DFT results

| Crystal | Space group | System | Method | Remark | Result |
|---|---|---|---|---|---|
| O4SiSn | C2, no. 5 | -3% uniaxial deformation along [001], cell otherwise fixed | PBE | - | energy relative to the unstrained cell 2.356 meV/atom; uniaxial stress, positive in tension -1.139 GPa |
| SiO2 | P6222 | -1% uniaxial strain along [0001] | PBEsol | - | energy relative to the unstrained cell 0.428 meV/atom; uniaxial stress, positive in tension -0.949 GPa |
| Al2Ga2PSb3 | P3m1, no. 156 | (0001) plane strained biaxially by -3% | PBEsol | - | energy relative to the unstrained cell 20.74 meV/atom; mean in-plane stress, positive in tension -4.335 GPa |
| HfN5Zr4 | R-3m, no. 166 | +3% uniaxial deformation along [0001], cell otherwise fixed | PBE | doubtful | energy relative to the unstrained cell 12.91 meV/atom |
| Zn2STe | P-4m2 | -3% biaxial strain in the (001) plane | Stillinger-Weber (force field) | - | energy relative to the unstrained cell 19.36 meV/atom; mean in-plane stress, positive in tension -4.397 GPa |
| TaNb3N4 | P-6m2 | +1.5% biaxial strain in the (0001) plane | PBE | - | energy relative to the unstrained cell 10.76 meV/atom; mean in-plane stress, positive in tension 10.38 GPa |
| SiGe | Amm2 | +2.4% biaxial strain in the (100) plane, other dimensions held | GFN1-xTB (tight binding) | - | energy relative to the unstrained cell 13.74 meV/atom; mean in-plane stress, positive in tension 3.684 GPa |
| Ca5CdO6 | Cm | -1.5% uniaxial strain along [100] | PET-OMAD-S (machine-learned potential) | - | energy relative to the unstrained cell 1.330 meV/atom; uniaxial stress, positive in tension -1.756 GPa |
| Sn2Ge5Si | P3m1 | +2.25% shear strain between [11-20] and [1-100] | PBEsol | - | energy relative to the unstrained cell 1.387 meV/atom; shear stress 0.847 GPa |
| GeRu2Si | P21, no. 4 | -1.5% axial strain in the [010] direction | PET-OMat-S (machine-learned potential) | - | energy relative to the unstrained cell 1.484 meV/atom; uniaxial stress, positive in tension -2.302 GPa |
| B20 manganese silicide | - | (001) plane strained biaxially by +1% | MACE-MPA-0 (machine-learned potential) | - | energy relative to the unstrained cell 2.751 meV/atom; mean in-plane stress, positive in tension 3.681 GPa |
| In3N8V3 | Pm, no. 6 | (001) plane strained biaxially by +3.6% | PBE | - | energy relative to the unstrained cell 17.88 meV/atom; mean in-plane stress, positive in tension 5.407 GPa |
| CuAu-I ordered As2GaIn | P-4m2, no. 115 | +3% uniaxial deformation along [110], cell otherwise fixed | PBE | - | energy relative to the unstrained cell 5.862 meV/atom; uniaxial stress, positive in tension 2.318 GPa |
| ClIn2Sb | Pmn21, no. 31 | -1% axial strain in the [010] direction | PBEsol | - | energy relative to the unstrained cell 0.353 meV/atom; uniaxial stress, positive in tension -0.396 GPa |
| Ge3N4 | I-43d | +2.4% uniaxial strain along [110], other dimensions held | MACE-MPA-0 (machine-learned potential) | - | energy relative to the unstrained cell 6.828 meV/atom; uniaxial stress, positive in tension 7.680 GPa |
| Fe2Mn | Fmmm, no. 69 | (001) plane strained biaxially by -3% | MEAM (force field) | - | energy relative to the unstrained cell 23.74 meV/atom; mean in-plane stress, positive in tension -11.32 GPa |
| beta-stannous telluride | - | (001) in-plane biaxial strain of +2%, no out-of-plane cell relaxation | PBE | - | energy relative to the unstrained cell 9.007 meV/atom; mean in-plane stress, positive in tension 2.032 GPa |
| Mg2GeO2Se2 | Cm | -4.5% uniaxial strain along [010], other dimensions held | PET-OMAD-S (machine-learned potential) | - | energy relative to the unstrained cell 10.69 meV/atom; uniaxial stress, positive in tension -3.647 GPa |
| HfO6PbSrTi | Pmm2, no. 25 | -3.6% uniaxial deformation along [100], cell otherwise fixed | PBEsol | doubtful | energy relative to the unstrained cell 16.32 meV/atom |
| MgO4Zn3 | Pmm2, no. 25 | (001) plane strained biaxially by -1.5% | BLYP+D3 | - | energy relative to the unstrained cell 1.056 meV/atom; mean in-plane stress, positive in tension -0.974 GPa |
| Ge4Ni3Pt | Pm, no. 6 | (100) plane strained biaxially by +1.5% | MACE-MPA-0 (machine-learned potential) | - | energy relative to the unstrained cell 1.977 meV/atom; mean in-plane stress, positive in tension 1.428 GPa |
| Nb4S3Se5 | P3m1, no. 156 | (0001) in-plane biaxial strain of +3%, no out-of-plane cell relaxation | PBE+D3(BJ) | - | energy relative to the unstrained cell 22.10 meV/atom; mean in-plane stress, positive in tension 5.777 GPa |
| Na5NiO2S | P4/mmm, no. 123 | (100) plane strained biaxially by -2% | MACE-MPA-0 (machine-learned potential) | - | energy relative to the unstrained cell 4.187 meV/atom; mean in-plane stress, positive in tension -1.779 GPa |
| zirconium silicon sulfide (ZrSiS) | P4/nmm, no. 129 | (110) in-plane biaxial strain of +1.6%, no out-of-plane cell relaxation | PBEsol | - | energy relative to the unstrained cell 8.399 meV/atom; mean in-plane stress, positive in tension 5.176 GPa |